formula & case & theory & number of vacant N sites left & number of vacant O sites left & number of vacant Si sites left & number of atoms left out of place (interstitial, shifted or on another element's site) & number of atoms that took a like atom's site & final distance of the struck atom from its site [Å] \\
\hline
Si2N2O & recoiling Si atom, sinoite structure, axes c < b < a, bonded to 3 N and 1 O, 200-atom cell at 0 K, kicked along [-0.32 1 -0.84], 36° from pointing at a bonded neighbour, on a line that passes 1.0 Å from the O atom 3.6 Å ahead, one trajectory after a recoil of 97.2 eV & r2SCAN molecular dynamics & 1 & 0.00 & 0.00 & 2 & 2 & 2.9 \\